[DFT-HSE06] Zn2Ge2P3Sb (C2, monoclinic), [010] axis strained uniaxially by -1.2%: volume = 21.9 Å^3/atom
[rSCAN] dizirconium carbide (Zr2C) (P-31m, trigonal): volume = 17.0 Å^3/atom
[DFT-HSE06] Sn3Be3Se4Te2 (P3m1, trigonal): volume = 28.8 Å^3/atom
[WC] ordered Si0.5Ge0.5 (P-3m1, trigonal), +0.75% biaxial strain parallel to (0001): volume = 21.7 Å^3/atom